Si at the coincidence interface of Rh(111) with N-terminated WC-type TaN(0001), one solute atom per 1.00 nm², matched at 16:13 surface cells, rotated by 13.9°, TaN strained by 1.5% and 1.5% / RPBE (remark: not checked against measurements; an idealized interface, with no sites tried inside the TaN) / segregation energy from a substitutional site in bulk Rh (negative if bound) (most stable site) -0.30 eV
Σ55 (756)[11-2] symmetric tilt grain boundary in fcc Al / r2SCAN (remark: not checked against measurements) / work of separation to the crystal's plain, relaxed faces 1.46 J/m² / work of cleaving the perfect crystal on the boundary's planes 2.01 J/m²
the reaction RuCl4* + SiH3* → RuCl3* + SiH3Cl* on Ru/Si-terminated CsCl-type RuSi(110) / harmonic transition-state theory on r²SCAN+rVV10//rev-vdW-DF2 (remark: the same calculation in rev-vdW-DF2 missed its lab check on barriers; the saddle is only one stage's, and another may be higher; DFT didn't follow the whole path) / log10 of the forward rate constant in s⁻¹ (200 °C, per site at unit coverages) 7.7 / log10 of the forward rate constant in s⁻¹ (300 °C, per site at unit coverages) 8.6 / log10 of the forward rate constant in s⁻¹ (400 °C, per site at unit coverages) 9.3 / log10 of the backward rate constant in s⁻¹ (300 °C, per site at unit coverages) 5.2
otherwise passivated Si(001)-(2×1):Cl surface, reaction SiCl4(g) → SiCl3* + Cl* (dissociative adsorption) at the two atoms of one dimer (bare Si and bare Si), calculated in a cell of 2.36 square nanometers / r²SCAN+rVV10 / zero-point correction to the activation barrier (from the adsorbed state) 0.00 eV / zero-point correction to the transition-state energy (relative to the separated reactants) 0.01 eV / zero-point correction to the adsorption energy before reaction 0.01 eV / zero-point correction to the reaction energy (from the separated reactants to the product) 0.04 eV
CH3N(CH3)CH2CN(CH2)CH3(ads) on CoAl(110) with Al/Co termination / rev-vdW-DF2 (remark: this method missed its lab check) / formation energy (against CH4(g), NH3(g) and H2(g)) 5.25 eV
3C-SiC (F-43m) with B on 0.926% of the Si sites (4.5×10²⁰ cm⁻³), periodic array of neutral dopants, at the undoped r2SCAN lattice, no spin-orbit coupling / LAK on r²SCAN geometries (remark: the same calculation in HSE06 missed its lab check) / optical effective mass (undoped host with as many holes in rigid bands) 0.686 m_e / unscreened plasma energy (undoped host with as many holes in rigid bands) 0.949 eV
gas-phase ligand exchange between SnCl4 and Zn(C2H5)2 to form Sn(C2H5)Cl3 and Zn(C2H5)Cl / transition-state theory with Eckart tunneling on r²SCAN-D4//ωB97X-D3(BJ) (remark: not checked against measurements) / log10 of the rate constant in cm³ molecule⁻¹ s⁻¹ (100 °C, high-pressure limit) -16.1 / log10 of the rate constant in cm³ molecule⁻¹ s⁻¹ (200 °C, high-pressure limit) -16.0 / log10 of the rate constant in cm³ molecule⁻¹ s⁻¹ (300 °C, high-pressure limit) -15.8 / log10 of the rate constant in cm³ molecule⁻¹ s⁻¹ (400 °C, high-pressure limit) -15.7
W (Im-3m), F interstitial defect, energetically favored site, fluorine surrounded by 4 W, supplied by HF decomposition giving off H2 / r2SCAN (remark: not checked against measurements) / solution energy (without zero-point energy) 5.70 eV / solution energy (with zero-point energy) 5.68 eV
Al(C2H5)3Br(ads) → Al(C2H5)2Br(ads) + C2H5(ads) on γ-TiAl(110) with Al termination / optB88-vdW//rev-vdW-DF2 (remark: the same calculation in rev-vdW-DF2 missed its lab check; only an estimate, as no saddle converged; further bonds break past the saddle) / activation barrier from the adsorbed reactant 0.41 eV
the reaction Ta(CH3CH(CH2)CH3)Br4* + H* → TaBr4* + CH3CH(CH3)CH3* on Al-terminated Al3Ta(110) / optB88-vdW//rev-vdW-DF2 (remark: the same calculation in rev-vdW-DF2 missed its lab check) / activation barrier from the separately adsorbed reactants 0.46 eV
the gas-phase reaction RhH(CO)4 → RhH(CO)3 + CO / r²SCAN+rVV10//PBE0-D3(BJ) (remark: not checked against measurements) / reaction enthalpy at 298 K 101.3 kJ/mol
bare (0001) surface of α-Al2O3, surface Al atom (bonded to 2 O, and to 2 F of the adsorbate; 0.9 Å above the adsorbate-free surface's top heavy atom) beside the adsorbed product of the step MoF6 → MoF5* + F*, areal coverage of 0.73 per square nanometer / r²SCAN+rVV10 (remark: the product may have lower forms) / shortest bond length Al-O 1.75 Å / longest bond length Al-O 1.76 Å / shortest bond length Al-F (to the adsorbate) 1.67 Å / longest bond length Al-F (to the adsorbate) 1.89 Å
electron-impact cracking of MoFCl4 gas to MoFCl3⁺ + Cl + 2e⁻ / ωB97M-V//ωB97X-D3(BJ) (remark: not checked against measurements) / thermochemical threshold energy at 0 K 11.04 eV
bare, unpassivated (110) RuAl, surface Ru atom (bonded to H, 6 Al and 4 Ru; 0.1 Å above the adsorbate-free surface's top heavy atom) beside intact adsorbed SiH3(NEt2), areal coverage of 1.00 per square nanometer / PBEsol ΔSCF on r²SCAN+rVV10 geometries (remark: its lab check passed, but had no case like this; at best metastable, as a reacted form is lower) / core-level Ru 3d5/2 binding-energy shift (relative to the substrate's own line) -0.02 eV
(001)-oriented SrRuO3/P4mm-PbTiO3/SrRuO3 heterostructure with RuO2-terminated electrodes under short-circuit boundary conditions, 17 cation planes thick, ending in PbO, cubic perovskite SrRuO3 strained to fit the film, abrupt single-domain model, with Ba in place of all the outermost cations at its top interface, polarized toward the top interface / r²SCAN+rVV10 (remark: not checked against measurements; carriers spilled into the film in r2SCAN+rVV10, so barriers and fields reflect a pinned band edge, not the interface) / out-of-plane polarization in the film's middle as a share of the bulk's 54 %
OH on NiAl(110) with mixed Al/Ni termination, 0.94 nm² of surface per periodic cell / rev-vdW-DF2 (remark: lies above a mixture of thinner and denser layers in rev-vdW-DF2) / work function (4.3 per nm²) 3.55 eV / mean Bader charge per adsorbate (4.3 per nm²) -0.90 e / work function (6.4 per nm²) 3.66 eV / mean Bader charge per adsorbate (6.4 per nm²) -0.85 e / work function (8.5 per nm²) 4.20 eV / mean Bader charge per adsorbate (8.5 per nm²) -0.83 e